Computed values

amorphous In2O3, In atom (bonded to 5 O; to 6 O without the defect; 2.01 Å from the defect) at an O vacancy (charge 0; the missing O was bonded to 3 In; nearest metals In at 1.5 Å, In at 2.0 Å, In at 2.3 Å, In at 3.4 Å and In at 3.6 Å) by HSE06 on r²SCAN geometries (remark: such values missed their lab check, which had only other elements; a learned potential made the glass; it may ionize in a larger cell) => quadrupole coupling C_Q of ¹¹⁵In -194 MHz
amorphous In-Ga-Zn oxide (In:Ga:Zn = 1:3:2), In atom (bonded to 5 O at 2.08 to 2.21 Å), defect-free, quenched sample 7 by HSE06 on r²SCAN geometries (remark: such values missed their lab check, which had only other elements; a learned potential made the glass) => quadrupole coupling C_Q of ¹¹⁵In 270 MHz